At the PBEsol ΔSCF on r²SCAN+rVV10 geometries level, a surface Ge atom (bonded to 2 Ge, and to O of the adsorbate; 0.8 Å below the adsorbate-free surface's top heavy atom) beside adsorbed atomic O on p(2×2) asymmetric-dimer reconstruction of clean Ge(100) (surface concentration Γ = 0.78 nm⁻²) (remark: a 3p hole stands in for the 3d one; a bond of the surface opens; less sure, as electrons probably drifted into a level that the hole pulls down) shows a Ge 3d5/2 binding energy (referenced to the vacuum level of the adsorbate-free surface, calibrated to one measured line) of 34.42 eV and a Ge 3d5/2 CLS relative to the substrate component of 0.60 eV. According to HSE06 ΔSCF on r²SCAN+rVV10 geometries, a surface Ge atom (bonded to 2 Si and Ge, and to Cl of the adsorbate; 0.5 Å below the adsorbate-free surface's top heavy atom) beside reacted ClF3 (split into Cl (on Ge) and 3 × F (on Si)) on clean Si₀.₅Ge₀.₅(100)-p(2×2) with buckled dimers (surface concentration Γ = 0.82 nm⁻²) (remark: one random arrangement of the alloy; a 3p hole stands in for the 3d one; other products may be lower) has a Ge 3d5/2 binding energy (referenced to the vacuum level of the adsorbate-free surface, calibrated to one measured line) of 34.54 eV and a Ge 3d5/2 CLS relative to the substrate component of 0.61 eV.